[DFT-PBEsol] MgIrZn2 [No. 139], Rh dopant on an Ir site, 1 in 9: substitution energy E_sub = -0.33 eV
[mBEEF] Ba2LaTaO6 [R-3], Sn substituting for La, 1 in 4 (remark: doubtful: it includes the strain energy of another functional's geometry): substitution energy E_sub = 6.47 eV
[DFT-r2SCAN] HfZr3TiN5 [I4mm], F substituting for N (next to 4 Hf and 2 Zr), 1 in 25: substitution energy E_sub = 0.87 eV
[DFT-PBEsol] YScInAl [No. 99], Ga dopant on an In site, 1 in 8: substitution energy E_sub = -0.15 eV
[DFT-PBEsol] MoPt4Ni3 [No. 12], Au dopant on a Ni site (next to 4 Mo and 8 Pt), 1 in 12 (remark: doubtful: it relaxed to a cell whose proportions differ from the given one's by over 8%): substitution energy E_sub = 1.19 eV
[WC] LaCuCdAs2 [P3m1], Mg substituting for Cu, 1 in 6 (remark: doubtful: it includes the strain energy of another functional's geometry): substitution energy E_sub = -0.85 eV
[DFT-HSE06] TaWSi [No. 62], Nb dopant on a Ta site, 1 in 8: substitution energy E_sub = -0.18 eV
[DFT-HSE06] Cd2Zn3S2Se3 [No. 44], Sb dopant on a Zn site (next to 2 S and 2 Se), 1 in 9 (remark: doubtful: it includes the strain energy of another functional's geometry): substitution energy E_sub = 3.42 eV